Calculations on a surface O atom (bonded to H and 3 Al; donating an H bond to S; 0.1 Å above the adsorbate-free surface's top heavy atom) beside reacted H2S (split into SH (on Al) and H (on O)) on Al2O3(1-102) (α phase, clean surface) (0.82 nm⁻² coverage) with PBEsol ΔSCF on r²SCAN+rVV10 geometries (remark: its lab check passed, but had no case like this; other products may be lower) yield an O 1s core-level binding energy (CLBE, from the surface's pre-adsorption vacuum level, aligned to one measured peak) of 537.49 eV and a binding energy offset of the oxygen 1s photoemission peak from the substrate's own peak of 1.37 eV.

With PBEsol ΔSCF on r²SCAN+rVV10 geometries, we obtain for a Cl atom (in Cl2Ga; bonded to Ga) of reacted GaCl3 (split into Cl2Ga (on Co and Si) and Cl (on Co and Si)) on CoSi2(111) without adsorbates, its outer trilayer consisting of one Co plane between two Si planes (0.91 nm⁻² coverage) (remark: its lab check passed, but had no case like this; other products may be lower) a BE(Cl 2p3/2) relative to the Fermi edge with single-line experimental calibration of 198.69 eV.

With B3LYP-D4/C-PCM, we obtain for the first transition state in the aqueous cleavage of the Si-Ge bond of SiH2(GeH3)-GeH3 (a cluster model of SiGe) by F⁻ (4 further explicit waters, etchant at 1 mol/L, associative path; at this point: Si-F forms) a silicon–germanium separation along the bond to the leaving group of 2.455 angstrom, a magnitude of the imaginary wavenumber of 112 cm^-1, an incipient Si–F bond length of 2.199 angstrom and an angle between the forming bond and the leaving-group bond of 176 °.

Calculations on the reaction AsH2* + H* → AsH* + H2(g) (elimination from an adsorbed fragment; the group's H leaves with the other site's H) at the two atoms of one dimer (Ge-AsH2 and Ge-H) on H/Ge(001)-(2×1), H-covered everywhere but the reaction site (2.56 nm² surface cell) with HSE06-D3(BJ)//r²SCAN+rVV10 (remark: not checked against measurements) yield a barrier height of 1.80 eV and an energetic span δE, max(E_j − E_i) with state j after state i, desorption included of 1.80 eV.

With HSE, we obtain for Ti on Hf's site in HfO2 [Pca21] (charge +1, spin 1/2, about C1 symmetry, nucleus: O with 3 Hf at 2.05 to 2.16 Å, 2.73 Å from the atom with the most spin) (remark: a lower, rearranged state exists; the electron may be partly the host's own) a smallest-magnitude principal value of the ¹⁷O hyperfine tensor of 0.49 MHz, an intermediate-magnitude principal value of the ¹⁷O hyperfine tensor of 0.71 MHz, a ¹⁷O principal hyperfine coupling constant (largest in magnitude) of -17.7 MHz and a core-polarization contribution to the ¹⁷O isotropic hyperfine coupling constant of 5.04 MHz.

Calculations on an ordered monolayer of the thiol C12H26S (R-SH → RS* + ½ H2, R = dodecyl) on bare Pd(111) (5.09 molecules per nm², 1 per cell) with rev-vdW-DF2 (remark: not checked against measurements; r2SCAN+rVV10's magnetism here may be an artefact) yield a reaction energy per molecule relative to the uncoated surface and gas-phase molecules (negative = favorable) of -2.34 eV, a SAM formation energy per area vs the unfunctionalized surface and gas-phase precursor (favorable when negative) of -11.9 eV/nm² and a Φ_bare of 5.60 eV.

Calculations on Nb_Zr in monoclinic ZrO2 (charge -1, spin 1, about C1 symmetry, nucleus: Nb with 7 O at 2.11 to 2.28 Å, part of the defect and with the most spin) with HSE yield a local spin population from Voronoi analysis of 1.469 electrons, an atomic s spin population ρ_s (PAW sphere) of 0.009 electrons, a spin-up minus spin-down p occupation in the atom's PAW sphere of 0.013 electrons and an integrated d spin density inside the atomic PAW sphere of 1.402 electrons.

With rev-vdW-DF2, we obtain for an interstitial H atom in the subsurface layers of the Al/Ru-terminated RuAl(110) slab (H: 1.3 at./nm², strongest-binding site ≤ 2.15 Å deep) a lowest of the three H normal-mode frequencies in a rigid host of 769 cm^-1, a second lowest of the three H normal-mode frequencies in a rigid host of 1122 cm^-1 and a frequency ν of the stiffest of the three localized H modes with the host held fixed of 1330 cm^-1.